ZrSn3S7Se (space group Pm), sheet, 1 layer | HSE06+D3 | computed band gap: 1.2 eV
Ba2GeBi2 (space group C2/m, monoclinic), strontium incorporated on the barium sublattice (10-fold site), 1 in 12 | vdW-DF3-opt1 (remark: doubtful: it includes the strain energy of another functional's geometry) | energy of substitution: 0.4 eV